DFT results

[HSE06+D3] Cs₃Hg₂MnCl₉ in R3̄m: magnetic moment = 0.00 μB per atom